Crystal & Symmetry & Case & Theory & Remark & Work function [eV] \\
\hline
(001)-oriented Ag2Pd surface & Pnma, #62 & thickness t = 13.6 Å & HISS & doubtful & 4.47 \\
(10-10)-oriented Ga2InNi2 surface & P-3m1, #164 & thickness t = 11.0 Å & hybrid DFT (HSE06) & - & 4.73 \\
(110)-oriented Au4Cu5Pt surface & P4/mmm, #123 & thickness t = 7.9 Å & DFT (PBEsol) & - & 5.10 \\
(010)-oriented AgBa2 surface & Pnma, #62 & thickness t = 4.8 Å & DFT (PBEsol) & - & 2.37 \\
(10-10)-oriented Ga3PdRh2Sc3 surface & P-62m, #189 & thickness t = 12.4 Å & optB88-vdW & - & 4.02 \\
MgScRhPd & F-43m & (110) surface, 4.5 Å film & r²SCAN+SOC & - & 3.92 \\
Au8Sb & I4/mmm & (110) surface, 12.6 Å film & rVV10 & - & 5.21 \\
GaRuSr & - & (101) thin film, roughly 8 angstroms thick, using the ordered phase's crystallographic axes, outermost gallium atoms replaced by tin & DFT (PBEsol) & - & 4.00 \\
Zr3Ir2PdAl3 & P-62m & (10-10) surface, 18.5 Å film & DFT (PBEsol) & - & 4.01 \\
(110)-oriented Ag2Pd5 surface & C2/c, #15 & thickness t = 9.0 Å & vdW-DF3-opt1 & - & 5.03 \\
S3Sn2Te & Pmc21, #26 & nanosheet, number of layers: 2 & PBEsol+D3(BJ) & doubtful & 5.72 \\
YPtPdIn & F-43m & (110) surface, 11.8 Å film & r²SCAN+SOC & - & 3.63 \\
(010)-oriented PdSiTi surface & Pnma, #62 & thickness t = 7.5 Å & r²SCAN+D3(BJ) & - & 4.48 \\
(101)-oriented ε-dititanium nitride surface & - & thickness t = 5.1 Å & N12 & - & 2.68 \\
(010)-oriented Cu5RuTi6 surface & Cmm2, #35 & thickness t = 19.6 Å & r²SCAN+rVV10 & - & 4.34 \\
(100)-oriented GeInMg2Sr surface & I4mm, #107 & thickness t = 6.8 Å & r²SCAN+SOC & - & 3.50 \\
(100)-oriented MnZr4 surface & I4/m, #87 & thickness t = 11.7 Å & DFT (PBEsol) & - & 3.52 \\
(110)-oriented AlCu2Ta surface & P4mm, #99 & thickness t = 6.0 Å & r²SCAN+SOC & - & 4.38 \\
(110)-oriented C3N2Ti8 surface & C2/m, #12 & thickness t = 10.2 Å & DFT (LDA) & - & 3.20 \\
Zr2ZnIn & Pmmm & (110) surface, 5.0 Å film & DFT (r2SCAN) & - & 4.46 \\
YRuSi & Pnma & (010) surface, 6.4 Å film & BEEF-vdW & - & 3.89 \\
RhCu5 & R32 & (10-10) surface, 3.8 Å film & HSE12 & - & 4.55 \\
(010)-oriented AsAuTe surface & Cm, #8 & thickness t = 8.0 Å & mBEEF & - & 4.77 \\
(110)-oriented Al2CuNi2Pt surface & P4mm, #99 & thickness t = 4.1 Å & DFT (r2SCAN) & - & 4.95 \\
(110)-oriented CoFe2NiPt2 surface & P4mm, #99 & thickness t = 5.6 Å & DFT (PBEsol) & - & 5.09 \\
ZrPd2Sb & P63/mmc & (10-10) surface, 3.8 Å film & DFT (PBEsol) & - & 4.00 \\
(100)-oriented IrTa surface & I41/amd, #141 & thickness t = 9.7 Å & DFT (r2SCAN) & - & 4.54 \\
Ti2NbMo3 & Amm2 & (010) surface, 6.5 Å film & DFT (LDA) & - & 4.27 \\
(10-11)-oriented AgCu2Sn4 surface & R-3m, #166 & thickness t = 3.7 Å & DFT (r2SCAN) & - & 4.37 \\
ScZrSi & P4/nmm & (100) surface, 8.0 Å film & DFT (r2SCAN) & - & 3.38 \\
(101)-oriented Hf4InSn surface & P4/mcc, #124 & thickness t = 8.6 Å & HSEsol & - & 3.87 \\
AlCo6Fe5 & - & (001) thin film, thickness ≈ 12 Å, indexed as {110} in the underlying cubic cell, Ir substituted for the outermost Co & DFT (PBEsol) & - & 5.15 \\